[ωB97X-D3(BJ)] gaseous IrBr(CO), name: bromo(carbonyl)iridium: R_Ir–Br = 2.412 Å, R_Ir–C = 1.877 Å, Br-Ir-C bond angle = 180 deg
[ωB97X-D3(BJ)] gaseous IrBr(CO)3⁻, doublet, anion of: bromotricarbonyliridium: R_Ir–Br = 2.554 Å, shortest Ir–C bond length (central atom to ligand) = 1.843 Å, longest Ir(center)–C(ligand) distance = 1.916 Å, min ∠Br-Ir-C = 90 deg, largest bromine–iridium–carbon bond angle = 158 deg, smallest angle between two Ir–C bonds at the same Ir atom = 94 deg
[ωB97X-D3(BJ)] gaseous IrBr2⁺, quintet, cation of: iridium dibromide (remark: a ground state's spin is unsure): r(Ir-Br) (center to ligand) = 2.288 Å, Br-Ir-Br bond angle = 157 deg